formula & space group & method & result \\
\hline
Ca₃InTe₄ & Pm3̄m, cubic & DFT (r2SCAN) & density 4.82 g/cm³; energy above competing phases 47 meV/atom; cohesive energy 3.73 eV/atom; states at Fermi level 0.17 per eV per atom \\
CdIn₂GeN₄ & Pnma, orthorhombic & DFT (r2SCAN) & density 6.71 g/cm³; energy above competing phases 29 meV/atom; cohesive energy 3.69 eV/atom \\